First-principles data

KF (space group Fm-3m) was studied in DFT (LDA), where its ω$_{TO}$(Γ) equals 210 cm^-1. Experiment gives KF (Fm-3m) a zone-centre TO phonon of 190 cm⁻¹ (cubic).
Within BLYP, MnBaO$_{3}$ (space group P6$_{3}$mc) (remark: the highest polar mode's) is found to have an ω$_{TO}$(Γ) of 632 cm^-1.
Within r2SCAN+D4, TmPO$_{4}$ (space group I4$_{1}$/amd) (remark: the highest polar mode's) is found to have an ω$_{TO}$(Γ) of 1073 cm^-1.
scheelite-type BaMoO4 (space group I41/a) was studied in DFT-r2SCAN (remark: the highest polar mode's), where its ω$_{TO}$(Γ) equals 816 cm^-1.
zinc-blende InSb (space group F$\bar{4}$3m) was studied in DFT-r2SCAN, where its ω$_{TO}$(Γ) equals 174 cm^-1. When it is measured, the zone-centre TO phonon is 185 cm⁻¹ (cubic).
Within LAK, fluorite CdF2 (space group Fm-3m) is found to have an ω$_{TO}$(Γ) of 230 cm^-1. When it is measured, the zone-centre TO phonon is 202 cm⁻¹ (fluorite, infrared-active F1u mode).
spinel Ga$_{2}$ZnO$_{4}$ was studied in HSE06+D3 (remark: the highest polar mode's), where its ω$_{TO}$(Γ) equals 577 cm^-1.
c-Si was studied in OFR2, where its ω$_{TO}$(Γ) equals 514 cm^-1 and its LO phonon frequency at Γ equals 514 cm^-1. Experiment gives it a zone-centre TO phonon of 521 cm⁻¹ (diamond, single crystal, unstressed, Raman) and a zone-centre LO phonon of 518 cm⁻¹ (300 K).
rock-salt BaO was studied in PET-OMAD, harmonic, on a structure that the potential relaxed and DFT didn't, where its ω$_{TO}$(Γ) equals 87.5 cm^-1. In the lab, BaO (Fm-3m) shows a zone-centre TO phonon of 155 cm⁻¹ (rocksalt).
sulvanite (VCu$_{3}$S$_{4}$) was studied in BLYP (remark: the highest polar mode's), where its ω$_{TO}$(Γ) equals 417 cm^-1.
bromellite (BeO) was studied in r2SCAN+rVV10 (remark: the highest polar mode's), where its ω$_{TO}$(Γ) equals 742 cm^-1. In experiments on it, the zone-centre TO phonon is 684 cm⁻¹ (wurtzite, single crystal, A1).
Within r2SCAN+rVV10, CuFeS2 (space group I-42d) (remark: the highest polar mode's) is found to have an ω$_{TO}$(Γ) of 368 cm^-1.
Within r2SCAN+D4, cubic SrTiO3 (space group Pm-3m) (remark: the highest polar mode's) is found to have an ω$_{TO}$(Γ) of 541 cm^-1.
zinc-blende BP was studied in RPBE, where its ω$_{TO}$(Γ) equals 791 cm^-1. Experimentally, it has a zone-centre TO phonon of 24.6 THz.
zinc-blende ZnSe (space group F-43m) was studied in optB88-vdW, where its ω$_{TO}$(Γ) equals 198 cm^-1. Experiment gives it a zone-centre TO phonon of 205 cm⁻¹ (zincblende).
pyrochlore Hf$_{2}$La$_{2}$O$_{7}$ (space group Fd$\bar{3}$m) was studied in B3LYP (remark: the highest polar mode's), where its ω$_{TO}$(Γ) equals 487 cm^-1.